When Al2ScYO6 (R32, #155) is calculated with SevenNet-l3i5 (machine-learned potential), the maximum phonon frequency at Γ (simulation cell) is 734.2 cm-1.